DFT results

## Ti$_3$CuC in Pm$\bar{3}$m, #221
r2SCAN results
ε″ (interband, 0.5 eV): 9.0
ε″ (interband, 0.75 eV): 19
ε″ (interband, 1 eV): 24
ε″ (interband, 1.25 eV): 20
ε″ (interband, 1.5 eV): 20
ε″ (interband, 2 eV): 25

## La$_2$Ga$_3$Ge in Pmm2, #25
r2SCAN results
ε″ (interband, 0.5 eV): 8.3
ε″ (interband, 0.75 eV): 5.5
ε″ (interband, 1 eV): 14
ε″ (interband, 1.25 eV): 30
ε″ (interband, 1.5 eV): 33
ε″ (interband, 2 eV): 15

## La$_2$Cu$_2$Ga$_3$ in Cmcm, #63
r2SCAN results
ε″ (interband, 3 eV): 13
ε″ (interband, 5 eV): 9.0

## Ba$_2$Au$_6$AlSi in Immm, #71
r2SCAN results
ε″ (interband, 3 eV): 9.7
ε″ (interband, 5 eV): 5.2

## TmZnSn$_2$ in P4/nmm, #129
r2SCAN results
ε″ (interband, 0.5 eV): 81
ε″ (interband, 0.75 eV): 34
ε″ (interband, 1 eV): 21
ε″ (interband, 1.25 eV): 16
ε″ (interband, 1.5 eV): 18
ε″ (interband, 2 eV): 25

## Ba2MgAu6Si in R-3m
r2SCAN results
ε″ (interband, 0.5 eV): 60
ε″ (interband, 0.75 eV): 43
ε″ (interband, 1 eV): 35
ε″ (interband, 1.25 eV): 29
ε″ (interband, 1.5 eV): 19
ε″ (interband, 2 eV): 11

## Sc$_6$NiBi$_2$ in P$\bar{6}$2m, #189
r2SCAN results
ε″ (interband, 3 eV): 12
ε″ (interband, 5 eV): 9.2

## V$_3$Mo$_3$B$_4$ in Amm2, #38
r2SCAN results
ε″ (interband, 0.5 eV): 64
ε″ (interband, 0.75 eV): 49
ε″ (interband, 1 eV): 44
ε″ (interband, 1.25 eV): 41
ε″ (interband, 1.5 eV): 31
ε″ (interband, 2 eV): 28